compound & space group & theory & result \\
\hline
CoPdNi4 intermetallic & #65 & DFT (PBEsol) & total magnetic moment per atom 0.78 Bohr magnetons per atom \\
VPtS4 & C2/m & v2-sregTM & density of states N(E) averaged over approximately E_F ± 0.4 eV 0.336 states/eV per atom; spin polarization around the Fermi energy 51.79 %; largest on-site spin moment 1.092 Bohr magnetons \\
MgZrPdAg intermetallic & #216 & PET-MAD-S 1.6 (machine-learned potential) & Hill shear modulus 26.84 GPa; aggregate Young's modulus Y (VRH) 73.60 GPa; elastic modulus C11 116.9 GPa; elastic modulus C12 84.23 GPa; elastic modulus C44 37.47 GPa; Hill-averaged Poisson ratio 0.371 \\
K2LiRhF6 (potassium lithium rhodium fluoride) & #225 & DFT (r2SCAN) & V/N 12.8 Å^3/atom \\